With RPA@r²SCAN, we obtain for W [P6_3/mmc, no. 194] a relative total energy (Pm-3n phase taken as zero) of 449.7 meV per atom. Calculations on hcp Al [P6_3/mmc, no. 194] with RPA@r²SCAN yield a relative total energy (Pm-3n phase taken as zero) of -50.83 meV per atom. With RPA@PBEsol, we obtain for Co [Fm-3m, no. 225] (remark: doubtful: it includes the strain energy of another functional's geometry) a relative total energy (Pm-3n phase taken as zero) of -111.0 meV per atom. Calculations on hcp Ta [P6_3/mmc, no. 194] with TPSS (remark: doubtful: it includes the strain energy of another functional's geometry) yield a relative total energy (Pm-3n phase taken as zero) of 259.7 meV per atom.